| crystal | space group | case | method | remark | result |
|---|---|---|---|---|---|
| ordered Ge₀.₁₂₅Si₀.₈₇₅ | P-4m2, no. 115 | - | PBEsol0 | - | calculated smallest direct gap 1.889 eV |
| TiGeO₄ | I-4m2, no. 119 | - | LDA | doubtful: it includes the strain energy of another functional's geometry | formation energy -2.66 eV per atom |
| SrAlB₂O₆ | R-3, no. 148 | in the unit cell of SrInB₂O₆ | PBEsol | - | lowest optical phonon at the zone centre (negative if imaginary) -42.56 cm⁻¹ |
| ScGe | Cmcm | +1.6% biaxial strain in the (001) plane, other dimensions held | LDA | - | density of states within about 0.2 eV of the Fermi level 0.501 states/eV per atom; mean Fermi velocity 4.450 10⁵ m/s; energy relative to the unstrained cell 6.702 meV/atom; mean in-plane stress, positive in tension 3.755 GPa |